Simulation summary

the reaction Ir(hfac)* + H* → Ir* + Hhfac* on Ir(211) (Hhfac: hexafluoroacetylacetone (enol), hfac: hexafluoroacetylacetonate) was studied in harmonic transition-state theory on RPBE//rev-vdW-DF2 (remark: the saddle is only one stage's, and another may be higher; DFT didn't follow the whole path), where its log10 of the forward rate constant in s⁻¹ (200 °C, per site at unit coverages) equals -5.0, its log10 of the forward rate constant in s⁻¹ (300 °C, per site at unit coverages) equals -1.8, its log10 of the forward rate constant in s⁻¹ (400 °C, per site at unit coverages) equals 0.5 and its log10 of the backward rate constant in s⁻¹ (300 °C, per site at unit coverages) equals 3.0.
the ring-opening step cyclo[CCCHCH(O)CHCH]* -> CCHCH(O)CHCHC* on the Ru(10-15) surface was studied in optB88-vdW//rev-vdW-DF2 (remark: not checked against measurements), where its reaction energy (each species adsorbed separately) equals -0.12 eV.
Within transition-state theory on ωB97M-V//r2SCAN+rVV10, H2 adsorbed on hydroxylated monoclinic ZrO2(-111), with 4.5 bridging OH per nm², carrying the product of MoCl5 → MoCl4* + Cl* (in-plane cell area 1.33 nm², pressure of the gas 10 Pa) (remark: not checked against measurements; the precursor's own reaction is doubtful; the reference surface relaxed to a lower form) is found to have a log10 of the equilibrium fractional coverage by the intact molecule, ignoring reactions (250 °C) of -7.8.
An O atom (bonded to 4 Hf at 2.12 to 2.40 Å; 2.2 Å from the defect's centre; 4.0 Å into the monoclinic HfO2(010) from the electrode's outer plane) at an O vacancy (1.9 Å into the monoclinic HfO2(010) from the electrode's outer plane) in a stack of monoclinic HfO₂(010) sandwiched between Mo(110) electrodes with 5.6 additional O atoms/nm² was studied in r2SCAN ΔSCF (remark: atoms' shifts narrowly missed their lab check; one small model of the interface; the shift's zero is unsure by a few tenths of an eV), where its core-level O 1s binding-energy shift (relative to the mean line 3 to 5.5 Å from the metal in the monoclinic HfO2(010) without the defect) equals 0.25 eV.
A free-standing 1.16 nm thick (110) film of Ag (Fm-3m) (8 atomic layers) was studied in DFT (r2SCAN), where its relaxed interlayer spacing (layers 1 and 2 from the top) equals 1.319 Å, its relaxed interlayer spacing (layers 2 and 3 from the top) equals 1.515 Å and its relaxed interlayer spacing (layers 3 and 4 from the top) equals 1.427 Å.
Carbon on the oxygen site in monoclinic gallium oxide (on O bonded to 3 Ga at 1.91 Å on average, magnetization 0 μB per cell at charge +4 and 1 μB per cell at charge +3, not the lowest-energy form at charge +4) was studied in DD-r2SCAN (remark: it has rearranged away from the named sites; one charge is never the lowest (negative U); an unsure charge correction; the host also self-traps holes; such barriers missed their lab check, and real ones can be far lower), where its classical capture barrier from the configuration-coordinate curves (hole capture at charge +3) equals 0.24 eV and its Marcus capture barrier (hole capture at charge +3) equals 0.23 eV.
Within LAK ΔSCF on r2SCAN geometries, an In atom (with a share of the trapped electrons; neighbours O at 2.21, 2.23, 2.28 and 2.49 Å; nearest metal Zn at 2.86 Å; 4.08 Å from the defect) at interstitial H (charge -1; as a hydroxyl; nearest metals Ga at 2.3 Å, Ga at 2.4 Å, Zn at 2.6 Å, Zn at 2.6 Å and Zn at 2.6 Å) in amorphous oxide with a metal composition of In:Ga:Zn = 2:1:1 (remark: not checked against measurements; a learned potential made the glass; it may ionize in a larger cell; metals trap two of the electrons, and in HSE06 such forms are almost never as stable as charge +1; without the cell's charged background, about 0.2 eV higher per unit of positive charge) is found to have a core-level In 3d binding-energy shift (relative to its element's mean in the defect-free film) of -0.50 eV.
Within DFT (PBEsol), antipolar orthorhombic (Pbca) Hf0.5Zr0.5O2 with Sc on 6.25% of the cation sites and compensating vacancies on 1.56% of the O sites (clamped to the polar phase's (001) plane at +3% biaxial strain, in its own lowest orientation, one quasi-random Hf15Zr15Sc2O63 cell) (remark: not checked against measurements) is found to have a shortest edge of the pseudocubic cell of 4.890 Å, a middle edge of the pseudocubic cell of 5.185 Å and a longest edge of the pseudocubic cell of 5.390 Å.
Within DFT (r2SCAN), P incorporated on the Si sublattice where C54-type TiSi₂(001) coherently joins O-terminated low-quartz SiO₂(0001) (1 solute atom/0.59 nm², supercell matching 1:1 surface cells, rotation θ = 0.1°, ε(SiO₂) = -2.9%, -3.4%, with a < b < c) (remark: this method missed its lab check; an idealized interface, with no sites tried inside the SiO2; the host has moments that may be an artifact; the conductor would break within itself first; the fracture surfaces are metastable; the bare oxygen-rich face may have a lower form) is found to have a Rice-Wang change in the work of separation per solute atom (negative if embrittling) (solute on the TiSi2 fracture surface) of -0.32 eV and a change in the work of separation per area (solute on the TiSi2 fracture surface) of -0.09 J/m².
Within HISS, oxygen on the nitrogen site in β-silicon nitride (on N bonded to 3 Si at 1.74 Å on average, magnetization 1 μB per cell at charge -2 and 0 μB per cell at charge -3, not the lowest-energy form at charge -3) (remark: it has rearranged away from the named sites; one charge is never the lowest (negative U)) is found to have a mass-weighted displacement ΔQ between the charge states (-2/-3) of 1.77 amu^½ Å and a largest displacement of an atom between the charge states (-2/-3) of 0.18 Å.
isolated nitrogen adatom on an unsupported 2H-MoSe₂ monolayer was studied in dielectric-dependent range-separated hybrid r2SCAN, where its most stable charge with Fermi level in mid gap equals 0.00 e, its highest stable charge equals 1 e and its lowest stable charge equals -1 e.
Within DFT (r2SCAN), the Σ3(552)/(112)[1-10] asymmetric tilt GB in bcc Ta (remark: this method missed its lab check; may depend on the cell's size) is found to have a grain boundary energy of 1.197 J/m² and an excess volume per area of 0.19 Å.
Within r2SCAN with a full core hole, an O atom (neighbours Ga at 1.91 Å (which has 4 O), Zn at 1.92 Å (4 O), Ga at 1.94 Å (4 O), Zn at 2.43 Å (4 O); 2.71 Å from the defect) at an O vacancy (charge +2; the missing O was bonded to 2 In and 2 Zn; nearest metals In at 2.0 Å, Zn at 2.2 Å, Zn at 2.3 Å, Ga at 3.4 Å and Ga at 3.8 Å) in amorphous InGaZnO4 of low density (5.24 g/cm³) (1 eV broadening, energy scale calibrated to ZnO's measured peak) (remark: such values missed their lab check; a learned potential made the glass; includes a lasting rearrangement of the glass) is found to have an onset of the O K-edge absorption (where the cross-section reaches 0.25 Mb) of 532.52 eV, a centroid of the O K-edge absorption (over 528 to 548 eV) of 538.94 eV, a peak energy of the O K-edge absorption (1st of 4 peaks) of 534.4 eV, a peak energy of the O K-edge absorption (2nd of 4 peaks) of 538.7 eV, a peak energy of the O K-edge absorption (3rd of 4 peaks) of 542.5 eV and a peak energy of the O K-edge absorption (4th of 4 peaks) of 545.0 eV.
Within DFT (PBEsol), wurtzite GaN with Sc on 41.7% of the cation sites ((0001) film at +2% biaxial strain, one quasi-random Ga28Sc20N48 cell) (remark: not checked against measurements) is found to have an electromechanical coupling kt² of 28.3 %.
Within scalar-relativistic ωB97M-V, a single gas-phase pair of neutral K and Ag atoms (state: lowest found, energy reference: free atoms) (remark: not checked against measurements) is found to have an interaction energy (2 Å apart) of 1.563 eV, an interaction energy (2.2 Å apart) of 0.026 eV and an interaction energy (2.4 Å apart) of -0.810 eV.
The reaction [C3H5O]* + MoCl5 → Cl* + [C3H5O]MoCl4* at a full inhibitor layer of acetone (bound by acetone → C3H5O* + ½ H2; 4.6 per nm²) on bare Mo(110) surface (in-plane cell area 1.54 nm², pressure of the gas 10 Pa) was studied in transition-state theory on rev-vdW-DF2//r2SCAN+rVV10 (remark: not checked against measurements; each molecule is taken to wait as the bound ion; from a constrained structure, not a true saddle; the top may be a constrained point on the way into the layer; with estimated vibrations), where its log10 of the reverse rate constant in s⁻¹ (400 °C) equals 10.8.
Within r2SCAN+rVV10, (tert-butylimido)tris(dimethylamido)tantalum adsorbed on a full inhibitor layer of (dimethylamino)trimethylsilane (bound by SiMe3(NMe2) → SiC5H14N* + ½ H2; 2.0 per nm²), less one molecule per cell, on bare W(110) (1.48 nm² cell) (remark: not checked against measurements) is found to have a molecular adsorption energy (negative if bound) of -2.19 eV.
the gas-phase dissociative ionization e⁻ + Si(SiMe3)Cl2 → SiCl2⁺ + SiMe3 + 2 e⁻ was studied in B2GP-PLYP-D3(BJ)//ωB97X-D3(BJ) (remark: not checked against measurements), where its thermochemical threshold energy at 0 K equals 11.35 eV.
Within DFT (r2SCAN), a Ga atom (neighbours O at 1.87, 1.88, 2.03 and 2.08 Å; H at 1.56 Å; nearest metal Ga at 2.90 Å; 1.56 Å from the defect) at an O vacancy holding one H (charge -1; as H on metal; the missing O was bonded to 3 Ga; nearest metals Ga at 1.5 Å, Ga at 1.6 Å, Ga at 2.1 Å, Ga at 2.7 Å and Ga at 3.4 Å) in amorphous In-Ga-Zn oxide (In:Ga:Zn = 1:4:1) (remark: such values missed their lab check; a learned potential made the glass; metals trap two of the electrons, and in HSE06 such forms are almost never as stable as charge +1) is found to have a quadrupole coupling C_Q of ⁷¹Ga of 36.5 MHz and a field-gradient asymmetry η of 0.65.
Within r2SCAN with semicore states, an O atom (bonded to 2 Ga and 1 Zn at 1.83 to 1.99 Å) (the higher in coupling of 2 such) in amorphous oxide with a metal composition of In:Ga:Zn = 1:3:2 (quenched sample no. 4, free of defects) (remark: such values missed their lab check; a learned potential made the glass) is found to have a quadrupole coupling C_Q of ¹⁷O of 5.27 MHz.
Within DFT (r2SCAN), Ir(111)/Ru(0001) (coherent interface, interfacial solute: Cl) (solute coverage 1 atom per 0.77 nm², 1:1 coincidence cell, 0° rotation, Ru strained 0.5% and 0.5%) (remark: not checked against measurements; an idealized interface, with no sites tried inside the Ru; the conductor would break within itself first) is found to have a free-surface segregation energy from a substitutional site in bulk Ir (negative if bound) (solute on the Ir fracture surface) of -6.26 eV.
Within r2SCAN-D4//PBE0-D3(BJ), the gas-phase reaction Ru(triaz)3 → Ru(triaz)2 + triaz (triaz: 1,3-diisopropyltriazenido) (remark: not checked against measurements) is found to have a bond dissociation enthalpy at 298 K of 303.8 kJ/mol.
Within PW6B95-D3(BJ)//ωB97X-D3(BJ), the reactant complex of the gas-phase reaction HfCpCl3 + Si(NH2)4 → Hf(NH2)CpCl2 + SiCl(NH2)3 (singlet; second reactant: a molecular model of an amino group; surface modeled: silicon nitride) (remark: not checked against measurements) is found to have an enthalpy at 298 K relative to the separated reactants of -132.9 kJ/mol.
Within r2SCAN+rVV10//rev-vdW-DF2, solid In2(C7H10F6NO2)2(Me)4 (C7H10F6NO2 has SMILES COCCNCC([O-])(C(F)(F)F)C(F)(F)F) (molecular solid, P21/c, 2 f.u. per primitive cell) (remark: the same calculation in rev-vdW-DF2 missed its lab check on differences between like compounds; melting and decomposition are ignored) is found to have a log10 of the vapor pressure in Pa (25 °C) of -7.3, a log10 of the vapor pressure in Pa (100 °C) of -2.3, a log10 of the vapor pressure in Pa (150 °C) of 0.1, a log10 of the vapor pressure in Pa (200 °C) of 1.9 and a sublimation temperature at a vapor pressure of 1 Torr of 480 K.
The etch step (*O)2SiF2 + CF4(g) → (*O)SiF3 + *OCF3 (CF4 breaking the Si-O back bond) on geminal-silanol-terminated α-quartz SiO₂(0001) (9.7 OH nm⁻²) (supercell cross-section 1.44 nm²) was studied in transition-state theory on rev-vdW-DF2//r2SCAN+rVV10 (remark: r2SCAN+rVV10 missed its lab check on barriers; a lower path may exist), where its log10 of the rate of crossing the barrier in s⁻¹ (from the gas at 1 Torr, per free site, 25 °C) equals -68.2, its log10 of the rate of crossing the barrier in s⁻¹ (from the gas at 1 Torr, per free site, 250 °C) equals -38.5, its log10 of the rate of crossing the barrier in s⁻¹ (from the gas at 1 Torr, per free site, 600 °C) equals -22.5 and its log10 of the rate constant of crossing the barrier in s⁻¹ (from the adsorbed state, 25 °C) equals -59.9.
the reaction of Si(OSiH₃)₂(OH)–OH (model compound for SiO₂) with HF and the H₃O⁺ ion that cleaves the Si–O linkage in water (associative route in 1 M pre-associated etchant with 3 extra explicit solvent waters) was studied in LC-ωPBE-D3(BJ)/SMD//B3LYP-D4 (remark: this method missed its lab check; in ωB97M-V/SMD it lies below a neighboring minimum, so is no barrier from that side), where its Gibbs energy of the second transition state relative to the separated reactants (H transfer, 25 °C) equals 46.4 kJ/mol, its Gibbs energy of the third transition state relative to the separated reactants (H transfer, 25 °C) equals 38.8 kJ/mol and its Gibbs energy of the fourth transition state relative to the separated reactants (H transfer, 25 °C) equals 37.0 kJ/mol.
Within r2SCAN+rVV10, a short-circuited Mo(110)/Hf₀.₅Zr₀.₅O₂(001)/Mo(110) capacitor with a polar Pca2_1 film (8 cation planes thick, ordered alloy, bcc Mo strained to fit the film, abrupt single-domain model, polarization counted from cubic fluorite, with Ti in place of all the outermost cations at its top interface, at the top electrode) (remark: this method missed its lab check; includes any change in the interface's bonding) is found to have a change in the electron barrier on polarization switching (pointing away from the electrode minus toward it) of -0.72 eV, a change in the electron barrier on polarization switching (pointing away from the electrode minus toward it, scaled to a thick film) of -0.67 eV and an effective screening length of -0.054 Å.
Within HISS + transition-state theory with r2SCAN prefactors, vacant O site in amorphous In–Zn oxide (In:Zn = 1:3) (per-site values, averaged) (remark: a learned potential made the glass; not checked against measurements) is found to have a log10 of the lowest-barrier hop's rate per second (charge +2, the vacancy moves, at 100 °C) of 4.8, a log10 of the lowest-barrier hop's rate per second (charge +2, the vacancy moves, at 250 °C) of 7.2 and a log10 of the lowest-barrier hop's rate per second (charge +2, the vacancy moves, at 400 °C) of 8.5.
Within hybrid DFT (HSE06), tungsten on the zirconium site in HZO (P2₁) (ordered structure, atoms exchanged with the bulk elements) (remark: a hybrid suits this metal reservoir poorly; not checked against measurements) is found to have a formation energy with Fermi level at valence band top (charge -3) of 21.08 eV and a formation energy with Fermi level at valence band top (charge -4) of 26.57 eV.
Within DFT (r2SCAN), N on O's site in amorphous Ga-Zn oxide (Ga:Zn = 1:5) (charge -1, as a nitride ion, with N bonded to Zn at 1.88 Å, Zn at 1.93 Å, Zn at 1.96 Å, Zn at 2.11 Å) (remark: a learned potential made the glass) is found to have a highest harmonic wavenumber of the defect's atoms, with the host held of 589 cm-1 and a Bader charge of that N of -1.48 e.
β-phase Ga₂O₃ (C2/m) at a doping level of 1.6×10²¹ cm⁻³ (F substituting for 2.78% of the O atoms) (neutral dopants periodically arranged on Cs sites adjoining 3 Ga (including 1 tetrahedral), undoped lattice constants from r2SCAN, SOC omitted) was studied in TASK on r2SCAN geometries (remark: the same calculation in HSE06 missed its lab check; another form is close in energy, and other methods may prefer it), where its optical effective mass along a (undoped host with as many electrons in rigid bands) equals 0.517 m_e, its optical effective mass along b (undoped host with as many electrons in rigid bands) equals 0.482 m_e and its optical effective mass normal to a and b (undoped host with as many electrons in rigid bands) equals 0.480 m_e.
Within r2SCAN+rVV10 with spin–orbit coupling, an adatom of O on free-standing monolayer 1T-SnS2 (remark: the same atoms are lower as another defect; one charge is never the lowest in HSE06 (negative U); such values missed their lab check) is found to have a transition level above valence band (+2/+1) of -0.06 eV, a transition level below conduction band (+2/+1) of 2.02 eV, a transition level relative to the vacuum level (+2/+1) of -7.17 eV, a transition level above valence band (+1/0) of 0.02 eV, a transition level below conduction band (+1/0) of 1.94 eV and a transition level relative to the vacuum level (+1/0) of -7.09 eV.